{"formula": "erbium oxysulphide", "sg": "P-3m1", "xc": "AMSET (on r2SCAN's bands)", "mobility of electrons in the cell [cm²/(V s)]": 46.5, "mobility of holes in the cell [cm²/(V s)]": 20.9}
{"formula": "Cu2Ga2Se3S", "sg": "C2", "xc": "r2SCAN meta-GGA", "shear modulus [GPa]": 34, "Young's modulus [GPa]": 88}
{"formula": "Hf3Se4", "sg": "Cmmm", "xc": "the RPA on formation and cohesion (on r2SCAN's orbitals)", "cohesive energy by the RPA [eV per atom]": 5.30, "formation energy by the RPA [eV per atom]": -1.23}
{"formula": "tellurium(VI) oxide", "sg": "R-3c", "xc": "derived from diffusion Monte Carlo on cohesion (with LDA's fixed nodes) and from the RPA on formation and cohesion (on r2SCAN's orbitals)", "shortfall of the RPA's cohesive energy [eV per atom]": -0.10}